First-principles data

## EuGdAuTe3 (space group P21/m)
r²SCAN+rVV10 results
net magnetic moment: 2.33 μB per atom

## Ti$_{4}$NbN (space group C2/c)
r2SCAN results
unscreened plasma energy of free electrons: 2.23 eV
least unscreened plasma energy over polarisations: 2.01 eV
lowest plasmon: 17.67 eV
sunlight absorbed by an opaque piece: 41 %
daylight through a 10 nm film: 22 %
width of hyperbolic range: 0.00 eV